Computed values

When BiPdTi$_6$ [No. 200] is calculated with MS-PBEl, the electronic DOS in a window of about ±0.4 eV centered on the Fermi energy is 1.065 states/eV per atom.

When Mo$_2$W$_2$Nb$_3$ [No. 166] is calculated with HSE06, the calculated bandgap energy is 0.0 eV.

When I substituting for S (site 1 of 2) in a sheet of Pt3TeS4Se (1 in 16) is calculated with r2SCAN+SOC (remark: doubtful), the work function Φ is 4.3 eV.

When CdCu$_2$SiTe$_3$S [No. 7] is calculated with HSE06, the theoretical density is 5.484 g/cm3, the mean NN distance is 2.399 Å, the length of lattice vector a is 6.899 Å, the unit-cell edge length b is 7.166 Å, the c-axis lattice parameter is 10.76 Å and the interaxial angle β in the conventional cell is 129.0 deg.

When a neutral Cu interstitial in KNaTiF6 [P312] (27-atom cell, from the pure elements) is calculated with HSE06 (remark: doubtful: it includes the strain energy of another functional's geometry), the defect formation enthalpy ΔH$_f$ is 2.7 eV.

When Cd3ZnHgSeTe4 [Pm] is calculated with PBEsol+D3(BJ) (remark: doubtful: it includes the strain energy of another functional's geometry), the energy of mixing ΔE$_{mix}$ (reference states: Cd$_3$Hg$_2$SeTe$_4$ and Cd$_3$Zn$_2$SeTe$_4$, both in space group R3m) is -1.279 meV/atom.

When a TlK$_2$Br$_3$(001) slab [No. 71] (13.9 Å thick layer) is calculated with r2SCAN, the calculated bandgap energy is 4.0 eV.

When a PdIrLa$_2$(010) slab [No. 38] (5.9 Å thick layer) is calculated with r2SCAN, the electronic DOS in a window of about ±0.2 eV centered on the Fermi energy is 0.659 states/eV per atom.

When a Nb-on-Ta substitution in TaLaNaKO$_5$ [No. 129] (site fraction 1/4) is calculated with vdW-DF, the calculated max. energy gap near E$_F$ is 3.839 eV and the calculated HOMO-LUMO energy gap ΔE$_{HL}$ is 3.839 eV.

When the (110) surface of IrRhZnGa [F-43m] (8.5 Å film) is calculated with r2SCAN+SOC (remark: doubtful), the electronic DOS in a window of about ±0.2 eV centered on the Fermi energy is 0.504 states/eV per atom.

When a neutral O self-interstitial in AuYO$_2$ [No. 194] (32-atom host supercell) is calculated with HSE06@PBE (remark: doubtful: the k-points may have missed a band edge, or a crossing of bands), the calculated HOMO-LUMO energy gap ΔE$_{HL}$ is 0.601 eV.

We ran PBEsol on a WTaN(100) slab [No. 129] (7.7 Å thick layer) (remark: doubtful) and found that its electronic DOS in a window of about ±0.2 eV centered on the Fermi energy is 0.609 states/eV per atom.